* the first intermediate in the aqueous cleavage of the Si-O bond of Si(OSiH3)F2-OSiH3 (a cluster model of SiO2) by NH3, 3 further explicit waters, etchant at 1 mol/L, associative path; at this point: adduct: ωB97M-V/SMD//B3LYP-D4 Si-O WBO (bond to leaving group) 0.70, net atomic charge of the silicon centre from intrinsic atomic orbitals 1.94 e, IAO-derived partial atomic charge on the O being displaced -1.02 e, Wiberg bond index (WBI) for the new Si-N bond 0.47